Formula  Symmetry  Case  Functional  Result
TlRbGeOS2  No. 12  -  r2SCAN+rVV10  ΔHf -1.1 eV per atom
Zn11AgHf  No. 12  -  r2SCAN meta-GGA  λ_dip (reflectance) 720 nm; reflectivity at the dip 58 %
InMg2Ba  No. 129  -  r2SCAN meta-GGA  plasma frequency 3.22 eV; rms band velocity at the Fermi level 4.80 ×10⁵ m/s; ρ0λ product 24.4 ×10⁻¹⁶ Ω m²; plasma frequency along the direction where it is lowest 2.11 eV; maximum plasma energy ħω_p 3.65 eV; ρ × λ (best axis) 19.2 ×10⁻¹⁶ Ω m²
IrNi12Co3  No. 123  193Ir Mössbauer spectrum  r2SCAN meta-GGA  iridium isomer shift referenced to metallic iridium 0.67 mm/s
Fr3IBr2  No. 164  -  r2SCAN+rVV10  average atomic basin volume of francium from Bader analysis 46.8 Å³; average atomic basin volume of iodine from Bader analysis 62.9 Å³; average atomic basin volume of bromine from Bader analysis 48.8 Å³
Ba3Ta2S8  R-3m  -  r2SCAN+rVV10  E_above_hull 29 meV/atom; cohesive energy per atom 5.50 eV per atom; volumetric mass density 4.73 g/cm^3; formation energy per atom including spin-orbit coupling -1.804 eV per atom
Ga5Pd2Mg4  No. 10  -  r2SCAN meta-GGA  worst-axis resistivity scaling figure of merit ρ0 × λ 17.5 ×10⁻¹⁶ Ω m²
Ta2Ti4Ge5  No. 72  -  r2SCAN meta-GGA  shortest Ti–Ge bond length 2.48 Å; shortest Ta–Ge bond length 2.63 Å; dNN(Ge–Ge) 2.65 Å
C12H10Cl3N2Sb  No. 2  -  HSE06 hybrid DFT  computed Eg (direct) 2.73 eV; computed fundamental gap including spin–orbit effects 2.67 eV; computed minimum direct band gap with spin-orbit coupling 2.73 eV
La2InSbO7  Imma  -  HSE06 hybrid DFT  computed electronic band gap 3.8 eV
PtC10N2H8Cl4  No. 2  -  r2SCAN+rVV10 shifted to the HSE06 gap  refractive index at 589 nm in a direction 41° from the b axis 1.73; n(589 nm) at 34° from the a axis 2.01; index of refraction at 589 nm for light polarized 9° from the c-axis 2.09
YbThGe2O7  C2  -  r2SCAN meta-GGA  Vzz at the Th nucleus -46.4 ×10²¹ V/m²; electric field gradient asymmetry η at the thorium nucleus 0.92; Th quadrupolar coupling constant CQ (absolute value) 3492 MHz; highest Th NQR frequency 937 MHz; Vzz at the Ge nucleus 6.13 ×10²¹ V/m²; electric field gradient asymmetry η at the germanium nucleus 0.15
Sc8PTe3S3  No. 166  -  r2SCAN meta-GGA  volume-normalised absorption cross-section of a small spherical particle in water over 400–700 nm 22 μm²/μm³; volume-normalised absorption cross-section of a small spherical particle in water over 700–1350 nm 9.9 μm²/μm³
Zr2CeN4  No. 166  -  r2SCAN shifted to the HSE06 gap  computed onset energy in excess of the band gap Eg 0.37 eV; absorption threshold for vertical transitions at α = 10 μm⁻¹ 2.78 eV; direct absorption coefficient at 589 nm 0.00 per μm; ideal solar cell efficiency for a 0.5 μm thick absorber with direct absorption only 10.8 %
IrRhSr6Ba2  No. 225  -  r2SCAN meta-GGA  volume per atom 44 Å3/atom
Sc5Al  Cm  -  r2SCAN meta-GGA  volume per atom 23 Å3/atom
Ga3Pd5La2  No. 72  -  r2SCAN meta-GGA  spectral width of the hyperbolic regime 0.00 eV; mean interband ε″ (800–2500 nm) 42
ZnZrCa  No. 139  -  r2SCAN meta-GGA  worst-axis resistivity scaling figure of merit ρ0 × λ 95.6 ×10⁻¹⁶ Ω m²
Cs2CaTe2O6  No. 166  -  r2SCAN shifted to the HSE06 gap  absorption threshold for vertical transitions at α = 1 μm⁻¹ 5.06 eV; computed onset energy in excess of the band gap Eg 0.12 eV; absorption threshold for vertical transitions at α = 10 μm⁻¹ 5.07 eV; direct absorption coefficient at 589 nm 0.00 per μm; ideal solar cell efficiency for a 0.5 μm thick absorber with direct absorption only 0.0 %
ErTmO2CN2  No. 156  -  r2SCAN meta-GGA  E(VB) − E(VB−1) 0.00 eV
PdUAs2  No. 129  -  r2SCAN meta-GGA  volumetric mass density 10.6 g/cm^3
AgSr2As  No. 225  -  r2SCAN + spin-orbit coupling  valence-band spin-splitting energy 0.00 meV; VB spin-splitting coefficient α 0.00 eV Å; spin splitting ΔCB 0.00 meV; conduction-band spin-splitting coefficient α 0.00 eV Å
PaF4  No. 114  -  r2SCAN meta-GGA  Pa 6d PDOS per atom integrated over occupied states 1.1; occupied Pa 6d band center relative to the valence band maximum -7.80 eV; Pa 5f PDOS per atom integrated over occupied states 1.6; occupied Pa 5f band center relative to the valence band maximum -2.62 eV; F 2p PDOS per atom integrated over occupied states 5.4; occupied F 2p band center relative to the valence band maximum -6.64 eV
NaLiNbBr6  P-31c  -  r2SCAN+rVV10  Nb atomic magnetic moment μ(Nb) 0.70 μ_B